{"compound": "F diffusion in bulk W", "method": "RPBE", "remark": "the same calculation in r2SCAN missed its lab check", "diffusion activation energy Q, including any defect formation [eV]": 1.14}
{"compound": "gas-phase protolytic ligand exchange between GaF3 and CH3C(O)OH forming Ga(CH3C(O)O)F2 and HF", "method": "transition-state theory with Eckart tunneling on ωB97M-V//ωB97X-D3(BJ)", "remark": "this method missed its lab check on rates; in ωB97M-V at 300 °C it's limited by collisions, so only an upper bound; overstated, as the saddle lies below the reactants", "log10 P_rxn (per collision, T = 100 °C, high-pressure limit)": 0.0, "log10 P_rxn (per collision, T = 200 °C, high-pressure limit)": 0.0, "log10 P_rxn (per collision, T = 300 °C, high-pressure limit)": 0.0, "log10 P_rxn (per collision, T = 400 °C, high-pressure limit)": -0.1}
{"compound": "TaC", "space_group": "Fm-3m", "system": "free-standing 1.79 nm thick (100) film, 8 atomic layers, 300 K, current along [001]", "method": "r²SCAN", "remark": "not checked against measurements", "ballistic conductance per unit width at E − EF = -0.2 eV [G₀/nm]": 20.3, "ballistic conductance per unit width at E − EF = -0.1 eV [G₀/nm]": 21.1, "ballistic conductance per unit width at E − EF = +0.1 eV [G₀/nm]": 22.6, "ballistic conductance per unit width at E − EF = +0.2 eV [G₀/nm]": 23.2}
{"compound": "amorphous oxide of In and Zn in the atomic ratio 1:1", "system": "O atom (of those within 4 Å) whose 1s level changes most at an O vacancy holding one H (charge +1)", "method": "r2SCAN ΔSCF", "remark": "not checked against measurements; a learned potential made the glass; some sites aren't minima in HSE06; some sites include a lasting rearrangement of the glass", "O 1s ΔBE spread (1σ over 21 sites) [eV]": 0.22}
{"compound": "first intermediate in the aqueous cleavage of the Si-H bond of SiF3-H by water (helped by NH3)", "system": "3 further explicit waters, etchant at 1 mol/L, associative path; at this point: adduct", "method": "B3LYP-D4/C-PCM", "silicon–hydrogen separation along the bond to the leaving group [Å]": 1.473, "d(Si–O) of the new bond [Å]": 1.675, "angle between the newly formed bond and the leaving-group bond [deg]": 125}
{"compound": "monoclinic ZrO2", "space_group": "P2_1/c, #14", "system": "H(i)-Mg(Zr) pair, charge 0, spin 1/2, about C1 symmetry, nucleus: O with 1 H at 1.74 Å, 2 Zr at 2.07 to 2.12 Å and 1 Mg at 2.11 Å, 2.7 Å from the atom with the most spin", "method": "r2SCAN on HSE06 geometries", "remark": "this charge is never the stable one; in a test radical the isotropic part was over 25% off the all-electron value", "isotropic part of the ¹⁷O hyperfine tensor [MHz]": -9.60, "electron–nuclear dipolar coupling constant T for ¹⁷O (A∥ = A_iso + 2T) [MHz]": -7.08}
{"compound": "Ni(111) with adsorbed HCOOH and no other surface species or termination layer", "system": "associative (non-dissociative) adsorption at 1.20 nm⁻²", "method": "r2SCAN+rVV10", "E_def,surf [eV]": 0.09, "adsorbate distortion energy [eV]": 0.10, "interaction energy between the deformed adsorbate and the deformed surface [eV]": -1.02, "nonlocal dispersion component of E_ads [eV]": -0.23, "change in zero-point vibrational energy on adsorption [eV]": 0.00, "largest harmonic wavenumber of the adsorbed species [cm⁻¹]": 3083}
{"compound": "NH2/NH-terminated β-Si3N4(0001) (6.0 NH2 nm⁻², 6.0 NH nm⁻²)", "system": "band of the wag of NH2 bonded to Si (mixed with the bend of NH bonded to two Si; one mode per cell) at the reacting site after the step Ru(dmbd)(CO)3 → Ru(dmbd)(CO)2* + CO (dmbd = 2,3-dimethylbutadiene), 1.5 nm² supercell", "method": "r2SCAN+rVV10", "remark": "the product may have lower forms; less sure, as it couples to atoms that were held", "relative contribution of the named vibration to the band [%]": 47}
{"compound": "reaction Ni(iPr-dad)2* → Ni(iPr-dad)* + iPr-dad* on Ni/Si-terminated NiSi(111) precovered with 3.9 I per nm²", "system": "1.54 nm² cell, iPr-dad: 1,4-diisopropyl-1,4-diazabutadiene", "method": "harmonic transition-state theory on r2SCAN+rVV10//rev-vdW-DF2", "remark": "the same calculation in rev-vdW-DF2 missed its lab check on clean surfaces' barriers; a lower path may have been missed; any barrier to entering the layer is left out; may be too fast, as any rise to the separated fragments isn't counted", "base-10 logarithm of the reaction probability per incident gas molecule at 300 °C, if not blocked by the layer": -1.2}
{"compound": "monoclinic HfO2", "space_group": "P21/c", "system": "Y on Hf's site next to interstitial Cu, charge +1, spin 1/2, about C1 symmetry, nucleus: O with 1 Cu at 1.92 Å and 3 Hf at 2.14 to 2.21 Å, 1.92 Å from the atom with the most spin", "method": "HSE06", "¹⁷O principal hyperfine coupling constant (smallest in magnitude) [MHz]": -23.9, "¹⁷O A-tensor eigenvalue of intermediate magnitude [MHz]": -24.2, "¹⁷O A-tensor eigenvalue of largest magnitude [MHz]": -73.3, "core-polarization contribution to the ¹⁷O isotropic hyperfine coupling constant [MHz]": 13.0}
{"compound": "intermediate species in the vapor-phase ligand exchange of WOF4 with Al(C2H5)3 producing WO(C2H5)F3 and Al(C2H5)2F", "system": "singlet state, after bond formation but before bond cleavage", "method": "ωB97X-V", "r(Al–F) for the bond made in the reaction [Å]": 1.88, "Mayer bond order of the new Al–F bond made by the reaction": 0.45}
{"compound": "MgO", "space_group": "Fm-3m", "system": "B on Mg's site next to Ti on Mg's site, charge -1, spin 1, about Cs symmetry, nucleus: O with 5 Mg at 1.98 to 2.06 Å, 4.7 Å from the atom with the most spin", "method": "r2SCAN on HSE06 geometries", "eQV_zz/h at the ¹⁷O nucleus [MHz]": 1.46, "net unpaired spin inside the atomic Voronoi polyhedron [electrons]": 0.009}
{"compound": "standard-density a-SiO2 network prepared by the bond-switch technique", "system": "one HCl molecule, guest stationary in the most stable position of one cell, its centre 3.26 Å from the nearest atom of the empty glass, nearest guest–host pair H–O at 2.01 Å", "method": "r2SCAN+rVV10", "remark": "the glass is a bond-switching model", "molecular Bader charge [e]": -0.01, "molecular bond length [Å]": 1.291, "greatest distance moved by any atom of the glass [Å]": 0.02, "glass strain energy [eV]": 0.01}
{"compound": "zircon-type ZrSiO4", "system": "P(Si)-La(Zr) pair, ground-state configuration in each charge state", "method": "HSE06", "remark": "not checked against measurements", "E(+1/0) - E_VBM [eV]": 0.25, "pressure coefficient of the (+1/0) charge transition level with respect to the valence band edge [meV/GPa]": -6, "pressure coefficient of EC − ε(+1/0) [meV/GPa]": 33}
{"compound": "gas-phase reaction Ti(N(CH3)2)4 + cyclo[NHSiH2NHSiH2] → Ti(NHSiH2NHSiH2N(CH3)2)(N(CH3)2)3", "system": "second reactant: a molecular model of a silazane ring of two Si; surface modeled: silicon nitride", "method": "ωB97M-V on a saddle from the learned potential OrbMol-v2", "remark": "not checked against measurements; DFT didn't confirm this saddle; a structure keeps a stray imaginary mode", "electronic energy change from the separated reactants to the transition structure on the singlet potential energy surface [kJ mol⁻¹]": -30.3}
{"compound": "aluminum antimonide (AlSb)", "space_group": "F-43m, #216", "system": "recoiling Sb atom, single 14.3 eV recoil along [1 0.08 0.09] in a 144-atom cell at 0 K, 4-fold Al coordination, launched 55° from the vector to a bonded neighbour, initial line of flight passing 1.6 Å from the Al atom 4.9 Å ahead", "method": "r2SCAN molecular dynamics", "recoil atom kinetic energy after 861.98 fs [eV]": 0.25}
{"compound": "Cu", "space_group": "Fm-3m, #225", "system": "solute Ge on the (100) surface, unreconstructed vicinal (9 -1 1) surface, steps along [011], terrace width 11.4 Å, one Ge atom per 7.6 Å of step length", "method": "r2SCAN+rVV10 on rescaled PBEsol geometries", "remark": "this method missed its lab check", "step-edge binding energy Eb (most favourable terrace site to most favourable step site, positive for attraction to the step) [eV]": 0.19, "ΔE_step per unit step length (Ge, terrace → step) [meV/Å]": -26, "base-10 logarithm of the occupation of the most favourable step site relative to the most favourable terrace site (dilute Boltzmann approximation, 25 °C)": 3.3, "base-10 logarithm of the occupation of the most favourable step site relative to the most favourable terrace site (dilute Boltzmann approximation, 200 °C)": 2.1, "base-10 logarithm of the occupation of the most favourable step site relative to the most favourable terrace site (dilute Boltzmann approximation, 400 °C)": 1.4}
{"compound": "amorphous InGaZnO4 surface with 6.9 OH groups per nm²", "system": "band of the bend of OH bonded to Ga and In (the higher in wavenumber of 2 such; one mode per cell) at the reacting site after the step O-SiH3* + H2O → O-SiH2(OH)* + H2 (earlier: SiH3(NiPr2) binds at O-H and loses NiPr2 as HNiPr2), 1.2 nm² supercell", "method": "PBEsol", "remark": "not checked against measurements; one small patch, and a learned potential made the glass; the product may have lower forms; rough, from few k-points", "in-plane IR intensity per cell (x + y) [km/mol]": 140}
{"compound": "wurtzite ZnS with Mg on 33.3% of the cation sites", "system": "stress-free, one quasi-random Zn32Mg16S48 cell", "method": "r²SCAN", "remark": "not checked against measurements", "cell parameter a [Å]": 3.879, "c-axis lattice constant [Å]": 6.326}
{"compound": "gas-phase dissociative electron attachment e⁻ + Ti(OtBu)4 → Ti(OtBu)3⁻ + OtBu", "method": "B2GP-PLYP-D3(BJ)//ωB97X-D3(BJ)", "remark": "not checked against measurements", "thermochemical threshold Eth(0 K) [eV]": 4.40}
{"compound": "β-Ga2O3", "space_group": "C2/m, #12", "system": "Ti(Ga)-Ge(Ga) pair, charge +1, spin 1/2, on the Ga site with 4 O at a mean 1.84 Å and the Ga site with 6 O at a mean 2.00 Å, about C1 symmetry, nucleus: O with 2 Ga at 1.82 to 1.94 Å and 1 Ti at 2.00 Å, 2.0 Å from the atom with the most spin", "method": "HSE06", "¹⁷O principal hyperfine coupling constant (smallest in magnitude) [MHz]": 0.64, "¹⁷O A-tensor eigenvalue of intermediate magnitude [MHz]": 6.55, "¹⁷O A-tensor eigenvalue of largest magnitude [MHz]": 8.44, "core-polarization contribution to the ¹⁷O isotropic hyperfine coupling constant [MHz]": -0.13}
{"compound": "CH4* → CH3* + H* step on an Ir(211) surface pre-dosed with 8.2 CH3 per nm²", "system": "1.09 nm² surface supercell", "method": "r2SCAN+rVV10//rev-vdW-DF2", "remark": "the same calculation in rev-vdW-DF2 missed its lab check on clean surfaces' barriers; the barrier may be too high, as the path starts above the reactants' lowest state", "activation barrier relative to the adsorbed reactant [eV]": 1.19, "Ea,rev (from separately adsorbed products) [eV]": 0.64, "transition-state energy referenced to the vapour-phase reactant [eV]": 1.04, "transition-state destabilization relative to the clean surface, both energies referenced to the gas (positive = less stable) [eV]": 1.18}
{"compound": "hafnium zirconium oxide (HfZrO4)", "space_group": "Pc, #7", "system": "Y(Hf)-W(Hf) pair, polar orthorhombic phase, Hf and Zr in alternate (001) planes, charge 0, spin 1/2, about C1 symmetry, nucleus: Y with 7 O at 2.15 to 2.36 Å, part of the defect, 3.8 Å from the atom with the most spin", "method": "DD-PBE0 on HSE06 geometries", "remark": "hardly checked against measurements for such a metal; the isotropic part lacks core polarization", "A_iso(⁸⁹Y) [MHz]": -0.03, "A_dip(⁸⁹Y) (A∥ = A_iso + 2A_dip) [MHz]": -0.06}
{"compound": "reaction CO* → C* + O* on Ni-terminated δ-Ni2Si(100) (axes b < a < c) precovered with 5.7 CO per nm²", "system": "1.05 nm² surface supercell", "method": "harmonic transition-state theory on rev-vdW-DF2", "remark": "this method missed its lab check on clean surfaces' barriers", "log10 of the forward rate constant in s⁻¹ at 200 °C": -10.3, "log10 of the forward rate constant in s⁻¹ at 300 °C": -6.5, "log10 of the forward rate constant in s⁻¹ at 400 °C": -3.8, "log10 of the reverse rate constant in s⁻¹ at 300 °C, per site at unit coverages": 7.4, "base-10 logarithm of the reaction probability per incident gas molecule at 300 °C, if not blocked by the layer": -9.7}
{"compound": "wurtzite AlN", "space_group": "P63mc", "system": "Hf on Al's site next to a vacancy of Al, charge -1, spin 1/2, about C1 symmetry, nucleus: Al with 4 N at 1.87 to 1.90 Å, 1.87 Å from the atom with the most spin", "method": "HSE06", "remark": "the isotropic part lacks core polarization", "principal ²⁷Al hyperfine coupling of smallest magnitude [MHz]": -27.2, "principal ²⁷Al hyperfine coupling of second-largest magnitude [MHz]": -30.2, "largest-magnitude principal value of the ²⁷Al hyperfine tensor [MHz]": -30.8}
{"compound": "(111)-oriented bixbyite Y2O3 with a hydroxylated surface (bridging OH: 3.1 nm⁻²)", "system": "band of the bend of OH bonded to three Y (the higher in wavenumber of 2 such; one mode per cell) at the reacting site after the step O-H* + MoO2Cl2 → O-MoO2Cl* + HCl, 1.9 nm² supercell", "method": "PBEsol", "remark": "not checked against measurements; the product may have lower forms", "surface-normal component of the infrared intensity per cell [km/mol]": 1.5}
{"compound": "amorphous oxide of Ga and Zn in the atomic ratio 2:1", "system": "O vacancy (charge +1; the missing O was bonded to 2 Ga and 1 Zn; nearest metals Ga at 1.6 Å, Zn at 1.8 Å, Ga at 3.1 Å, Zn at 3.3 Å and Ga at 3.5 Å)", "method": "LAK on r2SCAN geometries", "remark": "not checked against measurements; a learned potential made the glass; this form is never the stable one in HSE06", "standard deviation of the full EPR spectrum due to In, Ga and H hyperfine splittings [mT]": 90.1, "standard deviation σ of the entire In, Ga and H hyperfine pattern in ESR after removing the nucleus with the largest contribution [mT]": 4.1, "effective fraction of the ~170-atom cell over which the spin is delocalised (participation ratio)": 0.036}
{"compound": "amorphous In-Ga-Zn-O (In:Ga:Zn = 1:4:1)", "system": "O atom (of a hydroxyl; neighbours Ga at 1.87 Å (which has 4 O), Ga at 2.15 Å (5 O), In at 2.34 Å (6 O); H at 0.995 Å; 1.0 Å from the defect) at interstitial H (charge +1; as a hydroxyl; nearest metals Ga at 2.2 Å, Zn at 2.4 Å, Ga at 2.7 Å, In at 2.8 Å and In at 2.9 Å), spectrum broadened by 1 eV, photon energies calibrated using the experimental ZnO peak", "method": "r2SCAN with a full core hole", "remark": "not checked against measurements; a learned potential made the glass", "cross section at the 1st of 4 maxima in the O K-edge NEXAFS spectrum [Mb]": 1.20, "maximum cross-section σ_max of O K-edge absorption peak 2 of 4 [Mb]": 1.09, "O K-edge XANES intensity at the top of peak 3 of 4 (as a cross section) [Mb]": 0.91, "σ_abs at the 4th of 4 O K-edge maxima [Mb]": 0.49}
{"compound": "non-polar orthorhombic (Pbcn) HfO2 with S on 1.56% of the anion sites", "system": "supercell of Hf32O63S, σij = 0 for all components", "method": "r2SCAN+rVV10", "CN_eff(Hf)": 5.8, "mean bond distance of Hf to its bonded neighbours [Å]": 2.085, "CN_eff(O)": 2.9, "mean bond distance of O to its bonded neighbours [Å]": 2.083, "CN_eff(S)": 3.7, "mean bond distance of S to its bonded neighbours [Å]": 2.483}
{"compound": "amorphous In-Ga-Zn-O (In:Ga:Zn = 2:3:1)", "system": "O atom (bonded to 1 In and 2 Ga at 1.85 to 2.15 Å), undefected host, quenched structure no. 5", "method": "HSE06 on r2SCAN geometries", "remark": "such values missed their lab check; a learned potential made the glass", "C_Q (e²qQ/h) of ¹⁷O [MHz]": 5.82}
{"compound": "vacant Al site on the Al/Ru-terminated (110) facet of Ru2Al3 (structure type Os2Al3)", "system": "unreconstructed surface", "method": "PBEsol", "remark": "the same calculation in r2SCAN missed its lab check on pure metals' adatoms; its lowest form is Ru vacancy plus Ru on Al's site; this ideal face wouldn't be stable in equilibrium; uses lower magnetic states in which it wasn't relaxed", "Em∥, migration barrier in the [-110] direction [eV]": 0.79, "Ea of diffusion ∥ [-110], formation energy included, stoichiometric crystal at 300 °C [eV]": 2.39, "migration energy in the [-110] direction referenced to the lowest metastable state on the path [eV]": 0.38, "Em⊥, migration barrier perpendicular to the [-110] direction [eV]": 1.60, "diffusion activation energy Q = E_f + Em across [-110], stoichiometric crystal at 300 °C [eV]": 3.21, "hopping barrier across [-110] measured from the deepest metastable state on the hop path [eV]": 1.19}
{"compound": "non-crystalline SiOₓ of composition x = 1.75 (Si40O70 cell)", "system": "one NH3 molecule, at one cell's bottleneck, in a ring of 7 Si and 6 O atoms, centred 2.39 Å from the nearest atom of the undisturbed glass, closest contact H to O 2.02 Å", "method": "r2SCAN+rVV10", "remark": "the glass is a bond-switching model", "hopping distance for the barrier crossing [Å]": 4.7, "maximum displacement of any glass atom between the initial and final states of the hop [Å]": 0.3, "ETS − E(shallower site) for that single hop at coarser settings [eV]": 0.65, "Em of that single hop from its lower-energy site (coarser settings) [eV]": 1.00}